DFT results

HISS + one-dimensional multiphonon theory with HSE06 coupling gives Zn on Al's site in alpha-Al2O3 (R-3c) (net spin 1 μB at charge 0 and 0 μB at charge -1) (remark: the carrier changes its orbital on the way; from an extrapolated curve; near or past the s-wave limit, so it only shows fast capture; such values missed their lab check badly, and real capture can be far faster) a σp (direct multiphonon, 300 K, q = -1) of 4.1e-13 cm².